DFT results

Al3AsSb2 [P3m1, trigonal] by GGA-PBEsol -> B0 58 GPa